DFT (r2SCAN) run on LiBe4AlN4 (P2/m) finished: density = 3.01 g/cm³, energy above competing phases = 28 meV/atom, cohesive energy = 5.16 eV/atom
DFT (r2SCAN) run on Li2BaPb3 (#191) finished: magnetic moment = 0.0 μB/atom
hybrid DFT (HSE06) run on CsNaPtAs2 (#63) finished: calculated band gap = 0.9 eV
DFT (r2SCAN) run on EuIrAgH6 (F-43m) finished: formation energy = -0.4 eV/atom
DFT (r2SCAN) run on TiFe6Si3 (#160) finished: volume = 11 Å³/atom
DFT (r2SCAN) run on UMoIr6 (#123) finished: density = 19.95 g/cm³, energy above competing phases = 82 meV/atom, cohesive energy = 7.16 eV/atom, states at Fermi level = 0.81 per eV per atom
DFT (r2SCAN) run on ZrMnRu2 (Fm-3m) finished: formation energy = -0.4 eV/atom
r2SCAN+rVV10 run on ordered Mg0.5Zn0.5CN2 (#166) finished: density = 3.32 g/cm³, energy above competing phases = 16 meV/atom, cohesive energy = 5.23 eV/atom
DFT (r2SCAN) run on Hf6Ga2CN (Fm-3m) finished: bulk modulus = 160 GPa
DFT (r2SCAN) run on Rb2NaPbF6 (#225) finished: density = 4.82 g/cm³, energy above competing phases = 37 meV/atom, cohesive energy = 3.77 eV/atom
DFT-PBE run on Bi2Si2O7 (#2), NM calculation finished: formation energy = -2.1 eV/atom
r2SCAN+U run on Cs5Na4Ce3F18 (#4) finished: calculated least direct gap = 2.11 eV
DFT (r2SCAN) run on W2CoB2 (#71) finished: bulk modulus = 359 GPa
DFT (r2SCAN) run on Zr9Be8Si4Te3 (#8) finished: bulk modulus = 124 GPa
DFT (r2SCAN) run on gamma-Ba4Ta2O9 (#176) finished: magnetic moment = 0.0 μB/atom
DFT-PBE run on Hf2TiO6 (#15) finished: calculated band gap = 3.1 eV